DFT results

Q: What does r2SCAN meta-GGA give for YPdPt2Ga2 (P-3m1, #164)?
A: The closest Pt–Ga contact distance is 2.51 Å, the closest Pd–Ga contact distance is 2.78 Å and the closest Y–Pt contact distance is 3.07 Å.

Q: What does r2SCAN meta-GGA give for ScHfRhZn (P4mm)?
A: The electronic DOS at the Fermi energy is 0.75 per eV per atom.

Task: estimate the r2SCAN meta-GGA result for LiPd2AgH2 (Cmmm, #65).
Answer: (ρλ)_max (worst transport axis) 18.2 ×10⁻¹⁶ Ω m²

Task: estimate the r2SCAN meta-GGA result for Zr(SeO4)2 (Pnma, #62).
Answer: density of states effective mass for electrons 0.90 m_e, effective density of states in the conduction band at 300 K 2.1e+19 cm⁻³, energy separation between the two lowest conduction bands 0.15 eV, hole effective mass m_h* 3.4 m_e, m_h* (DOS) 3.7 m_e and N_v at 300 K 1.8e+20 cm⁻³

Task: estimate the r²SCAN+rVV10 result for C15H9I2N (P-1).
Answer: density of states effective mass for electrons 6.2 m_e, effective density of states in the conduction band at 300 K 3.9e+20 cm⁻³, energy separation between the two lowest conduction bands 0.01 eV, hole effective mass m_h* 3.1 m_e, m_h* (DOS) 4.7 m_e and N_v at 300 K 2.5e+20 cm⁻³

Task: estimate the r²SCAN+rVV10 result for NH4OsCl6 (P-1, #2).
Answer: number of electrons in occupied 2p states per N atom 4.2, nitrogen 2p band centre (filled states only, valence band top at zero) -8.03 eV, number of electrons in occupied 1s states per H atom 0.4, hydrogen 1s band centre (filled states only, valence band top at zero) -8.03 eV, number of electrons in occupied 5d states per Os atom 5.8 and osmium 5d band centre (filled states only, valence band top at zero) -3.79 eV

Q: What does r²SCAN shifted to the HSE06 gap give for Ag2MgHgCl6 (R3)?
A: The index of refraction at 589 nm for light polarized perpendicular to the c-axis is 2.03 and the refractive index for 589 nm light polarised parallel to the c-axis is 1.97.

Task: estimate the r²SCAN+rVV10 result for KCuSe3 (C2/c).
Answer: mean atomic volume 24 Å³/atom

Q: What does r2SCAN meta-GGA give for Ta3NbFe2 (P4/mmm, #123)?
A: The L* value is 79, the color coordinate a* is 3, the b* is 1 and the C*_ab is 3.

Task: estimate the r2SCAN meta-GGA result for La2Zn2O5 (Pnma, #62).
Answer: average electron effective mass 0.47 m_e

Q: What does r²SCAN+rVV10 give for RbGaHfSe3 (P21/m, #11)?
A: The ΔE(VB1–VB2) is 1.08 eV.

Q: What does r2SCAN meta-GGA give for LaCu3 (Pmmn, #59)?
A: The electronic DOS at the Fermi energy is 0.60 per eV per atom.